DFT results

r2SCAN+rVV10 gives ZnAg4S3 (P-1) a ΔHf of -0.3 eV/atom.